First-principles data

solid Hf(C11H19O4)2(NMe2)2 (C11H19O4 has SMILES CC(C)(C)OC(=O)C=C([O-])OC(C)(C)C), molecular crystal, space group P-1, Z = 4 in the primitive cell, hypothetical structure based on the Ti analogue / rev-vdW-DF2 / mean r(Hf–O) 2.144 Å / mean r(Hf–N) 2.062 Å / shortest intermolecular O···H distance 2.39 Å / intermolecular d_min(H···H) 2.20 Å / shortest intermolecular C···H distance 2.82 Å